Simulation summary

DFT-r2SCAN run on amorphous InGaZnO4 (a-InGaZnO4), O atom (bonded to 1 In, 2 Ga and 1 Zn; 2.70 Å from the defect) at an O vacancy (charge 0; the missing O was bonded to 2 Ga and 1 Zn; nearest metals Ga at 1.3 Å, Zn at 1.9 Å, Ga at 2.5 Å, Ga at 3.1 Å and Zn at 3.4 Å) (remark: not checked against measurements; a learned potential made the glass; with the core hole its sign may differ) finished: O 1s binding energy shift in the initial-state approximation, relative to the O mean in the pristine film = 0.38 eV, O 1s binding energy shift in the initial-state approximation, relative to the same atom without the defect = 0.05 eV
DFT-r2SCAN run on amorphous Ga-Zn-O with Ga:Zn = 1:5, O atom (of a hydroxyl; neighbours Zn at 2.02 Å (which has 4 O), Zn at 2.08 Å (4 O), Zn at 2.15 Å (4 O); H at 0.973 Å; 0.97 Å from the defect) at interstitial H (charge -1; as a hydroxyl; nearest metals Zn at 2.4 Å, Zn at 2.4 Å, Zn at 2.4 Å, Ga at 2.9 Å and Zn at 2.9 Å) (remark: not checked against measurements; a learned potential made the glass; metals trap two of the electrons, and in HSE06 such forms are almost never as stable as charge +1; without the cell's charged background, about 0.2 eV higher per unit of positive charge; with the core hole its sign may differ) finished: O 1s binding energy shift in the initial-state approximation, relative to the O mean in the pristine film = 1.41 eV, O 1s binding energy shift in the initial-state approximation, relative to the same atom without the defect = 1.31 eV
DFT-r2SCAN run on amorphous 1:3:2 indium-gallium-zinc oxide, O atom (bonded to 2 Ga and 1 Zn; 3.02 Å from the defect) at an O vacancy (charge +2; the missing O was bonded to 2 Ga and 1 Zn; nearest metals Ga at 2.3 Å, Zn at 2.7 Å, Ga at 3.2 Å, Ga at 3.4 Å and Zn at 3.5 Å) (remark: not checked against measurements; a learned potential made the glass; without the cell's charged background, about 0.2 eV higher per unit of positive charge; with the core hole its sign may differ) finished: O 1s binding energy shift in the initial-state approximation, relative to the O mean in the pristine film = 0.23 eV, O 1s binding energy shift in the initial-state approximation, relative to the same atom without the defect = 0.31 eV
DFT-r2SCAN run on amorphous In-Ga oxide (In:Ga = 3:1), O atom (bonded to 4 In; 3.53 Å from the defect) at interstitial H (charge -1; as a hydroxyl; nearest metals Ga at 2.5 Å, Ga at 2.5 Å, In at 2.5 Å, In at 2.6 Å and In at 2.7 Å) (remark: not checked against measurements; a learned potential made the glass; metals trap two of the electrons, and in HSE06 such forms are almost never as stable as charge +1; without the cell's charged background, about 0.2 eV higher per unit of positive charge; with the core hole its sign may differ) finished: O 1s binding energy shift in the initial-state approximation, relative to the O mean in the pristine film = 0.37 eV, O 1s binding energy shift in the initial-state approximation, relative to the same atom without the defect = -0.04 eV
DFT-r2SCAN run on amorphous In-Ga-Zn oxide (In:Ga:Zn = 5:1:6), O atom (bonded to 2 In and 2 Zn; 3.51 Å from the defect) at an O vacancy (charge +2; the missing O was bonded to 1 In and 3 Zn; nearest metals Zn at 2.0 Å, In at 2.3 Å, Zn at 2.4 Å, Zn at 2.5 Å and In at 3.6 Å) (remark: not checked against measurements; a learned potential made the glass; without the cell's charged background, about 0.2 eV higher per unit of positive charge; with the core hole its sign may differ) finished: O 1s binding energy shift in the initial-state approximation, relative to the O mean in the pristine film = -0.07 eV, O 1s binding energy shift in the initial-state approximation, relative to the same atom without the defect = 0.19 eV
DFT-r2SCAN run on amorphous In-Zn oxide (In:Zn = 1:5), O atom (bonded to 4 Zn; 3.93 Å from the defect) at interstitial H (charge -1; as a hydroxyl; nearest metals Zn at 2.3 Å, Zn at 2.3 Å, Zn at 2.6 Å, Zn at 2.7 Å and Zn at 2.9 Å) (remark: not checked against measurements; a learned potential made the glass; it may ionize in a larger cell; metals trap two of the electrons, and in HSE06 such forms are almost never as stable as charge +1; without the cell's charged background, about 0.2 eV higher per unit of positive charge; with the core hole its sign may differ) finished: O 1s binding energy shift in the initial-state approximation, relative to the O mean in the pristine film = 0.06 eV, O 1s binding energy shift in the initial-state approximation, relative to the same atom without the defect = 0.07 eV
DFT-r2SCAN run on amorphous In-Zn-O with In:Zn = 1:3, O atom (bonded to 2 In and 1 Zn; to 2 In and 2 Zn without the defect; 2.23 Å from the defect) at an O vacancy (charge +2; the missing O was bonded to 2 In and 2 Zn; nearest metals Zn at 1.8 Å, Zn at 2.4 Å, In at 2.6 Å, Zn at 2.6 Å and In at 2.7 Å) (remark: not checked against measurements; a learned potential made the glass; without the cell's charged background, about 0.2 eV higher per unit of positive charge; with the core hole its sign may differ) finished: O 1s binding energy shift in the initial-state approximation, relative to the O mean in the pristine film = -0.06 eV, O 1s binding energy shift in the initial-state approximation, relative to the same atom without the defect = -0.15 eV
DFT-r2SCAN run on amorphous 4:2:3 indium-gallium-zinc oxide, O atom (bonded to 3 In and 1 Zn; 2.88 Å from the defect) at an O vacancy holding one H (charge +1; as H on metal; the missing O was bonded to 1 In, 1 Ga and 2 Zn; nearest metals Zn at 1.8 Å, Zn at 2.1 Å, In at 2.5 Å, Ga at 2.9 Å and Zn at 3.4 Å) (remark: not checked against measurements; a learned potential made the glass; without the cell's charged background, about 0.2 eV higher per unit of positive charge; with the core hole its sign may differ) finished: O 1s binding energy shift in the initial-state approximation, relative to the O mean in the pristine film = -0.07 eV, O 1s binding energy shift in the initial-state approximation, relative to the same atom without the defect = -0.08 eV